1. CoOs (#221): LDA density of states N(E) averaged over approximately E_F ± 0.2 eV 1.733 states/eV per atom, average Fermi velocity 2.961 10⁵ m/s, spin polarisation near the Fermi level -59.83 %, highest spin moment of any atom 1.094 Bohr magnetons
2. MoNbS₃Se (#156), under 3 GPa pressure: LDA density of states N(E) averaged over approximately E_F ± 0.2 eV 0.433 states/eV per atom
3. Al₃CuIr (#156), same cell size and shape as NiCuAl₃: PBEsol density of states N(E) averaged over approximately E_F ± 0.2 eV 0.191 states/eV per atom
4. NbBiLi₂Se₆ (#83): PBE density of states N(E) averaged over approximately E_F ± 0.2 eV 0.345 states/eV per atom
5. Nb₂TiHfN₄ (#25), biaxially strained by -0.75% in the (001) plane: PBEsol density of states N(E) averaged over approximately E_F ± 0.2 eV 0.417 states/eV per atom, E_strain 2.276 meV/atom, half-trace of the in-plane stress tensor (compression negative) -4.391 GPa
6. Ni₃PtGeSi₃ (#6), +2.4% strain applied along the [010] axis: PBE density of states N(E) averaged over approximately E_F ± 0.2 eV 0.292 states/eV per atom
7. Ba₃B (#193): PBE+D3(BJ) density of states N(E) averaged over approximately E_F ± 0.2 eV 1.434 states/eV per atom
8. Zn₅V₄ (#139), +1.6% biaxial strain in (001), no Poisson relaxation: WC density of states N(E) averaged over approximately E_F ± 0.2 eV 0.696 states/eV per atom